CeZnGa (space group P63/mmc)
functional: DFT-r2SCAN
real relative permittivity (n² − k²) at 633 nm: -1.1
ε_2 at 633 nm: 19

SrZr(PO₄)₂ (space group P3̄m1)
functional: r2SCAN shifted to the HSE06 gap
threshold energy for direct absorption of 1 per micrometer: 5.54 eV
calculated absorption onset relative to the band gap: 0.12 eV
threshold energy for direct absorption of 10 per micrometer: 6.05 eV
α_dir(589 nm): 0.00 per μm
ideal solar conversion efficiency of a 0.5 micron thick PV cell without phonon-assisted absorption: 0.0 %

SrPd₂Ag₁₀ (space group Fmmm)
functional: DFT-r2SCAN
EFG V_zz (Sr): -1.54 ×10²¹ V/m²
(V_xx − V_yy)/V_zz at the Sr site: 0.42
size of the Sr NMR quadrupolar coupling C_Q: 11.3 MHz
max. NQR freq. (Sr): 1.86 MHz
EFG V_zz (Pd): -5.54 ×10²¹ V/m²
(V_xx − V_yy)/V_zz at the Pd site: 0.85

Sc₂MgAg₂Au₂In (space group P4̄m2)
functional: DFT-r2SCAN
C_abs/V of a small sphere in water (400–700 nm): 22 μm²/μm³
C_abs/V of a small sphere in water (700–1350 nm): 5.5 μm²/μm³